DFT results

MACE-MPA-0 (machine-learned potential) gives TiCo₅ in #8 (-0.75% biaxial strain in the (010) plane) an elastic strain energy of 1.188 meV per atom and an average of the two in-plane principal stresses (tension taken as positive) of -2.126 GPa.

SevenNet-l3i5 (machine-learned potential) predicts that IrRhSi₂ in #11 (-1% biaxial strain in the (010) plane) has an elastic strain energy of 1.576 meV per atom and an average of the two in-plane principal stresses (tension taken as positive) of -1.715 GPa.

PET-OMat-S (machine-learned potential) predicts that Pt5Ag3 in Amm2 (+1% biaxial strain in the (001) plane) has an elastic strain energy of 2.422 meV per atom and an average of the two in-plane principal stresses (tension taken as positive) of 2.396 GPa.

PET-OMat-S (machine-learned potential) predicts that CeLi₂In in #123 (+1.5% shear strain between [001] and [100]) (remark: doubtful: it relaxed to a cell whose proportions differ from the given one's by over 8%) has an elastic strain energy of 0.493 meV per atom and a stress in shear of 0.463 GPa.

PET-OMAD-S (machine-learned potential) predicts that chalcopyrite copper thiogallate (-3.6% biaxial strain in the (110) plane, other dimensions held) has an elastic strain energy of 31.24 meV per atom and an average of the two in-plane principal stresses (tension taken as positive) of -8.251 GPa.

PET-OMat-S (machine-learned potential) predicts that Eu2O2Se in P-3m1 (+3% uniaxial strain along [11-20]) has an elastic strain energy of 4.479 meV per atom and a uniaxial tensile stress (negative in compression) of 2.572 GPa.

SevenNet-l3i5 (machine-learned potential) predicts that MoPt₂ in #71 (+2% biaxial strain in the (010) plane) has an elastic strain energy of 7.762 meV per atom and an average of the two in-plane principal stresses (tension taken as positive) of 3.793 GPa.

PET-OMAD-S (machine-learned potential) predicts that Ti₄CN₃ in #65 (+1.6% uniaxial strain along [010]) has an elastic strain energy of 3.744 meV per atom and a uniaxial tensile stress (negative in compression) of 7.733 GPa.

PET-OMAD-S (machine-learned potential) predicts that Ca₂TiSnPN₃ in #6 (-2.4% biaxial strain in the (001) plane) has an elastic strain energy of 11.58 meV per atom and an average of the two in-plane principal stresses (tension taken as positive) of -5.370 GPa.

r²SCAN gives SrSc₂S₃O in #36 (+2.25% biaxial strain in the (001) plane) an elastic strain energy of 7.009 meV per atom and an average of the two in-plane principal stresses (tension taken as positive) of 2.526 GPa.

rigid-ion Morse (force field) predicts that SrTi₃O₇ in #11 (-2% uniaxial strain along [100]) has an elastic strain energy of 2.156 meV per atom and a uniaxial tensile stress (negative in compression) of -2.728 GPa.

PET-OMat-S (machine-learned potential) predicts that LaMnIn₅ in #123 (+1% biaxial strain in the (100) plane, other dimensions held) has an elastic strain energy of 2.080 meV per atom and an average of the two in-plane principal stresses (tension taken as positive) of 1.257 GPa.